## monoclinic HfO2 (P21/c), Sn on Hf's site next to W on Hf's site, charge -2, spin 1, about C1 symmetry, nucleus: W with 7 O at 1.97 to 2.21 Å, part of the defect and with the most spin
DD-PBE0 on HSE06 geometries results
remark: transition-metal guests' couplings missed their lab check; the orbital term is left out, and may be large; the isotropic part lacks core polarization
b(¹⁸³W) (hyperfine tensor with A∥ = a + 2b): -9.86 MHz

## pristine wurtzite ZnO(101̄0), C atom (in C4H10N; bonded to 2 H, N and C; one of 2 alike) of the adsorbed product of the step SiH2(NEt2)2 → SiH2(NEt2)* + NEt2*, surface coverage 0.75 nm⁻²
PBEsol ΔSCF on r2SCAN+rVV10 geometries results
remark: not checked against measurements; the product may have lower forms
C 1s CLS relative to the free SiH2(NEt2)2 molecule, C bound to 2 H, N and C: -0.97 eV

## amorphous In-Ga oxide (In:Ga = 1:1), O atom (bonded to 3 Ga; 2.78 Å from the defect) at an O vacancy (charge +2; the missing O was bonded to 3 Ga; nearest metals Ga at 2.2 Å, Ga at 2.2 Å, Ga at 2.8 Å, Ga at 2.9 Å and Ga at 3.5 Å)
LAK on r2SCAN geometries results
remark: such values missed their lab check; a learned potential made the glass
NQCC C_Q for ¹⁷O: 4.98 MHz

## diffusion of the interstitial N along the coincidence interface of C54 TiSi2(001) with two sheets of graphene, matched at 1:4 surface cells, rotated by 0.1°, graphene strained by -2.8% and -3.4%, with a the shortest axis and c the longest
RPBE+D4 results
remark: the same calculation in r2SCAN missed its lab check; an idealized interface
E_segr vs the same defect in bulk TiSi₂ (<0 = bound): -1.94 eV

## substitutional fluorine impurity (F_O) in an amorphous oxide of Ga and Zn in the atomic ratio 5:1, O site, d(Ga–O) = 1.79, 1.88, 1.91 Å in the defect-free cell
HISS results
remark: a learned potential made the glass; not checked against measurements; one site in one model; it settled at another place or with other bonds
Fermi level, counted upwards from the conduction band minimum, at which the ion takes two electrons and parts into a neutral O vacancy and a distant ion (charge +1): -0.80 eV

## amorphous gallium zinc oxide with an atomic Ga:Zn ratio of 1:1, Zn atom (with a share of the trapped electrons; neighbours O at 1.99, 2.02 and 2.02 Å; nearest metal Ga at 2.62 Å; 1.97 Å from the defect) at an O vacancy with one H 2.2 Å away (charge -1; as H on metal; the missing O was bonded to 1 Ga and 3 Zn; the metals nearest to the vacant site are Ga at 1.5 Å, Zn at 1.7 Å, Zn at 1.8 Å, Zn at 2.0 Å and Ga at 3.3 Å)
HSE06 on r2SCAN geometries results
remark: such values missed their lab check; a learned potential made the glass; metals trap two of the electrons
⁶⁷Zn quadrupole coupling constant (C_Q): 20.9 MHz
η_Q: 0.48

## amorphous indium zinc oxide with an atomic In:Zn ratio of 1:2, H atom (neighbours Zn at 1.64 Å (which has 3 O), In at 1.89 Å (4 O), In at 2.45 Å (4 O); nearest O at 2.66 and 2.93 Å) at an O vacancy holding one H (charge +1; as H on metal; the missing O was bonded to 2 In and 1 Zn; nearest metals Zn at 1.8 Å, In at 2.0 Å, In at 2.3 Å, In at 3.2 Å and Zn at 3.5 Å)
r²SCAN results
remark: such values missed their lab check, which had only other elements; a learned potential made the glass
²H quadrupolar coupling constant (C_Q): 0.052 MHz
η_Q: 0.79

## wurtzite AlN with Hf on 2.08% of the cation sites and C on 2.08% of the anion sites, stress-free, one quasi-random Al47HfCN47 cell, lowest unconstrained path found for polarization reversal in 48 formula units
HSE06 on r2SCAN+rVV10 geometries results
remark: not checked against measurements
barrier height for polarization switching: 82.8 meV per formula unit

## magnesium monoxide (MgO), Ti-for-Mg substitution paired with a N-for-O substitution, defect charge 0, tetragonal C4v symmetry
PBEsol at r2SCAN's lattice results
N–Ti bond length at the defect: 1.885 angstrom

## clean Ta(110), surface Ta atom (bonded to H and 10 Ta; level with the adsorbate-free surface's top heavy atom) beside reacted SiH2I2 (split into SiH (on Ta), H (on Ta) and 2 × I (on Ta)), surface coverage 0.81 nm⁻²
RPBE ΔSCF on r2SCAN+rVV10 geometries results
remark: its lab check passed, but had no case like this; other products may be lower
Ta 4f7/2 binding energy (referenced to the Fermi level, calibrated to one measured line): 21.86 eV
XPS chemical shift of Ta 4f7/2 from the substrate component: 0.29 eV

## gallium monoarsenide (GaAs), As vacancy paired with a Si-for-As substitution, ground-state configuration in each charge state
r²SCAN results
P_min (q = 0), lowest principal value of the elastic dipole tensor P_ij (P > 0 for expansion): -10.8 eV
intermediate principal elastic dipole component, charge 0 (sign convention: positive = expansive): -2.2 eV
elastic dipole tensor, max. principal value (q = 0, > 0 for expansion): -0.3 eV

## perovskite CaTiO3 with 1 Zn for Ti and 1 O vacancy in 8 formula units, lowest arrangement found, stress-free, space group P1, pseudocubic axes a ≤ b ≤ c, single domain at 0 K and fixed strain
r2SCAN+rVV10 with PBEsol's Born charges and ε∞ results
remark: this method missed its lab check; the cell is polar, so this may be a frozen ferroelectric's response; r2SCAN+rVV10 overestimates undoped CaTiO3's permittivity
mean static relative permittivity: 121
static k-value in the a direction: 106
static relative permittivity along the b axis: 133
c-axis static dielectric constant: 124